crystal	symmetry	system	functional	result
tetragonal CaTeBrF	P4/nmm	-	r²SCAN+rVV10	magnetic moment 0.00 μB/atom
rhombohedral K2Sn2O3	-	-	r²SCAN+rVV10	calculated least direct gap 1.23 eV
monoclinic Ca2GaGeN	P2_1/m	-	r2SCAN	electronic permittivity 11.41; lowest optical vibration at Γ 70 cm⁻¹; highest vibration at Γ, with the longitudinal shift 697 cm⁻¹
triclinic PbBrCl3	P-1	gap: HSE06, wavelength: 589, thickness: 500	r²SCAN+rVV10	calculated Kane energy of the transition across the least direct gap 0.00 eV
MnCoRuGe	F-43m	-	r2SCAN	density 9.36 g/cm³; energy above competing phases 58 meV/atom; cohesive energy 4.79 eV/atom; states at Fermi level 0.34 per eV per atom
triclinic Bi4Re2O13	P1	-	r2SCAN	electronic permittivity 4.77
monoclinic CsCo2TaSe6	C2	treated as non-magnetic	r2SCAN	formation energy -0.74 eV/atom
cubic MgIr4Al3	Im-3m	-	r2SCAN	density 13.34 g/cm³; energy above competing phases -1 meV/atom; cohesive energy 6.07 eV/atom; states at Fermi level 0.13 per eV per atom
trigonal PbGeBrF3	P3m1	-	r2SCAN	density 5.46 g/cm³; cohesive energy 3.77 eV/atom
monoclinic AlIBr2	Cm	-	rev-vdW-DF2	volume 30.3 Å³/atom
4H-PbI2	P6_3mc	-	DD-r²SCANH with spin-orbit coupling	excess of the least direct gap over the band gap by DD-r2SCANH 0.00 eV
orthorhombic LaOBr3	Cmc2_1	-	an independent-particle absorption spectrum (r²SCAN+rVV10, shifted to HSE06's gap)	birefringence at 589 nm 0.713; refractive index at 589 nm 2.16; calculated height of the onset of absorption above the band gap 0.70 eV
orthorhombic Sr4IrPt3	Pmma	-	r²SCAN+rVV10	formation energy -0.68 eV/atom
NaCuZrSe3	Pnma	-	HSE06	formation energy -1.24 eV/atom
K2SeBr6	Fm-3m	-	HSE06	calculated band gap 2.46 eV
Ti3Mo2In	P4/mmm	-	PBEsol	logarithmic mean energy of the phonons that couple 18.1 meV; London penetration depth without defects 52 nm; coherence length without defects 120 nm; spread of the superconducting gap over the Fermi surface 65 %; product of λ and the phonons' mean square energy 261 meV²